Pb₂HgS₂Br₂ in C2/m
functional: LDA
remark: doubtful: it relaxed to a cell whose proportions differ from the given one's by over 8%
Θ_D (elastic): 148.8 K

Ti2ZrRuN4 in P-6m2
functional: HSE03
average volume per atom: 10 Å³/atom

Zr₃S₃Se₂Te in Cm
functional: rev-vdW-DF2
average volume per atom: 25 Å³/atom

Pb₃Cd₂S₂Te₃ in Cm
functional: HSE06
calculated VBM–CBM gap: 0.7 eV

Ni₂AuAgIn₄ in P2/m
functional: BEEF-vdW
average volume per atom: 21 Å³/atom

Ag₄Co in Ibam, +1.5% strain along [100], no Poisson relaxation
functional: PBEsol
net magnetic moment μ: 0.3 μB/atom

Sr₃VN₃ in Cmcm
functional: r2SCAN
lattice parameter a: 8.901 Å
lattice parameter b: 10.88 Å
c lattice constant: 5.422 Å
density: 4.500 g/cm3
avg. NN distance r_NN: 2.155 Å

SnSSe in I2₁2₁2₁
functional: optB88-vdW
remark: doubtful: it relaxed to a cell whose proportions differ from the given one's by over 8%
average electron effective mass: 0.23 m0